First-principles data

| compound | symmetry | theory | calculated band gap [eV] |
|---|---|---|---|
| Ca3P | P21/m | r2SCAN+rVV10 | 0.00 |
| Rb3Bi2NpSe6 | C2/m | r2SCAN+rVV10 | 1.19 |
| NaLiNbBr6 | P-31c | HSE06 hybrid DFT | 1.28 |
| Sc4IrCu2Ga | R-3m | r2SCAN meta-GGA | 0.00 |